{"formula": "Bi3 S4", "sg": "#166", "xc": "r²SCAN+rVV10+SOC", "remark": "doubtful: it includes the strain energy of another functional's geometry", "formation energy [eV/atom]": -0.31}
{"formula": "Ga4 Lu1 Ni2 Sc1", "sg": "#38", "xc": "MACE-MPA-0 (machine-learned potential)", "formation energy [eV/atom]": -0.66}
{"formula": "Sn3Cd2SeTe4", "sg": "R3m", "xc": "DFT (PBEsol)", "formation energy [eV/atom]": -0.32}
{"formula": "Ag3 Hg1 Y4", "sg": "#123", "xc": "hybrid DFT (HSE06)", "remark": "doubtful: it includes the strain energy of another functional's geometry", "formation energy [eV/atom]": -0.42}
{"formula": "Cd2GaBiO6", "sg": "R3", "xc": "hybrid DFT (HSE06)", "formation energy [eV/atom]": -1.18}
{"formula": "SrHgGeSe4", "sg": "Ama2", "xc": "DFT (PBEsol)", "formation energy [eV/atom]": -0.78}
{"formula": "As1 B4 P3", "sg": "#38", "xc": "DFT (r2SCAN)", "formation energy [eV/atom]": -0.38}
{"formula": "Ag2 Au1 Cd1 Sc4", "sg": "#166", "xc": "DFT (r2SCAN)", "formation energy [eV/atom]": -0.46}
{"formula": "O9 Si4 Sn1", "sg": "#5", "xc": "MACE-MPA-0 (machine-learned potential)", "formation energy [eV/atom]": -2.63}
{"formula": "Fe2 Sn1 Zr1", "sg": "#225", "xc": "WC", "formation energy [eV/atom]": -0.27}
{"formula": "HfTiFe3Sb2", "sg": "P1", "xc": "hybrid DFT (HSE06)", "formation energy [eV/atom]": 0.02}
{"formula": "Hf2 O6 Pb1 Sr1", "sg": "#123", "xc": "DFT (r2SCAN)", "formation energy [eV/atom]": -3.27}
{"formula": "ordered Nb₂Al₀.₅Ga₀.₅", "sg": "#65", "xc": "DFT (LDA)", "formation energy [eV/atom]": -0.19}
{"formula": "Cu1 Sc1 Te2", "sg": "#166", "xc": "MACE-MPA-0 (machine-learned potential)", "formation energy [eV/atom]": -0.65}
{"formula": "C16H16N2Se4", "sg": "P-1", "xc": "DFT (LDA)", "remark": "doubtful: it includes the strain energy of another functional's geometry", "formation energy [eV/atom]": 0.07}
{"formula": "Ag1 Ca1 F1 Te1", "sg": "#129", "xc": "PET-MAD-S 1.6 (machine-learned potential)", "formation energy [eV/atom]": -2.09}
{"formula": "Ba1 O2 Pb1 S2 Zn2", "sg": "#156", "xc": "rev-vdW-DF2", "formation energy [eV/atom]": -1.49}
{"formula": "Ni2 Se6 V1", "sg": "#12", "xc": "hybrid DFT (HSE06)", "remark": "doubtful: it includes the strain energy of another functional's geometry", "formation energy [eV/atom]": -0.49}
{"formula": "Cr2S2ClI", "sg": "Pmm2", "xc": "SCAN+rVV10", "remark": "doubtful: it includes the strain energy of another functional's geometry", "formation energy [eV/atom]": -1.14}
{"formula": "Fe4 Mn1 Ni1 Pt2", "sg": "#6", "xc": "DFT (PBEsol)", "remark": "doubtful: it relaxed to a cell whose proportions differ from the given one's by over 8%", "formation energy [eV/atom]": -0.05}
{"formula": "Ta3W2Mo", "sg": "Cmmm", "xc": "BEEF-vdW", "remark": "doubtful: it includes the strain energy of another functional's geometry", "formation energy [eV/atom]": -0.11}
{"formula": "C1 N1 Ti4", "sg": "#119", "xc": "DFT (PBEsol)", "formation energy [eV/atom]": -1.07}
{"formula": "AlVTa2O8", "sg": "I-4", "xc": "DFT (PBEsol)", "formation energy [eV/atom]": -2.78}
{"formula": "Ca6 S1 Se3 Te2", "sg": "#12", "xc": "SevenNet-l3i5 (machine-learned potential)", "formation energy [eV/atom]": -1.89}